Compound & Symmetry & System & Theory & Remark & Result \\
\hline
La2CuGa4Al3 & P-4m2 & neutral La vacancy, 30-atom cell & HISS & doubtful: the average over energy may be far from the value at the Fermi level itself, and can even change the other way & DOS within ~0.4 eV of E$_{F}$ 0.244 states/eV per atom \\
Ru$_{3}$CoAl$_{4}$ & P4/mmm, #123 & iron substituting for cobalt, site fraction 1/4 & r2SCAN & - & DOS within ~0.4 eV of E$_{F}$ 0.694 states/eV per atom \\
Co$_{2}$NiCu$_{3}$ & P3m1, #156 & - & r2SCAN & - & DOS within ~0.2 eV of E$_{F}$ 0.651 states/eV per atom; spin polarization P close to the Fermi level -54.55 %; Hill shear modulus 71.00 GPa; E$_{Hill}$ 188.6 GPa; c$_{11}$ 312.9 GPa; c$_{12}$ 164.1 GPa \\
Mg$_{6}$PtAg$_{2}$(10$\bar{1}$0) surface & P$\bar{3}$m1, #164 & 8.1 Å slab & PBEsol & doubtful: the cells may differ in a second way, such as a distortion that only some of them made, so their differences needn't come from the stated change & DOS within ~0.2 eV of E$_{F}$ 0.437 states/eV per atom \\
HfAu2Zn & - & (110) film, about 9 Å thick, with Mn for the outermost Hf & HSE06 & - & DOS within ~0.2 eV of E$_{F}$ 0.269 states/eV per atom; spin polarization P close to the Fermi level -11.48 %; largest on-site spin moment 4.603 Bohr magnetons \\
Cu$_{4}$Cd$_{3}$SnBi$_{4}$ & P$\bar{4}$3m, #215 & - & HSE06 & - & computed bandgap 0.00 eV \\
Ta$_{2}$RuNiSi$_{2}$ & R3m, #160 & neutral tantalum vacancy (next to 1 Ni and 3 Ru), 24-atom simulation cell & LDA & - & computed widest band gap in the vicinity of the Fermi level 0.367 eV; computed highest occupied to lowest unoccupied eigenvalue gap 0.000 eV \\
ordered W$_{0.25}$Mo$_{0.75}$Ru(11$\bar{2}$0) surface & P$\bar{6}$m2, #187 & 5.5 Å slab & r2SCAN+SOC & doubtful: it includes the strain energy of another functional's geometry & surface formation energy 2.85 J/m2 \\
TiPd$_{4}$(110) surface & I4/m, #87 & 8.7 Å slab & r2SCAN+SOC & - & DOS within ~0.2 eV of E$_{F}$ 0.707 states/eV per atom \\
NaCl-type InAs(110) surface & - & 16.0 Å slab & r2SCAN & - & average nearest-neighbor distance ⟨d$_{NN}$⟩ 2.775 Å; slab thickness between the outermost nuclei 14.13 Å; minimum nearest-neighbour distance 2.740 Å \\
NaLiTe & P4/nmm, #129 & - & sX-LDA & - & computed bandgap 2.59 eV \\
MgCu$_{2}$SiS$_{4}$ & Pmn2$_{1}$, #31 & tantalum substituting for copper, site fraction 1/8 & r2SCAN+rVV10 & - & total spin moment m$_{s}$ of the cell 2 Bohr magnetons; largest on-site spin moment 0.801 Bohr magnetons \\